Computed values

We ran hybrid DFT (HSE06) on InSb2O4Br (P4/mmm) and found that its stiffness matrix element C13 is 35.33 GPa, its stiffness matrix element C33 is 89.11 GPa, its stiffness matrix element C44 is 22.06 GPa, its polycrystalline Poisson's ratio ν (Hill average) is 0.289, its aggregate compressional wave velocity VP is 4.548 km/s and its shear sound speed (polycrystalline) is 2.478 km/s.

When elpasolite Cs2NaLuF6 is calculated with r2SCAN+SOC, the volume per atom is 18.0 A^3/atom.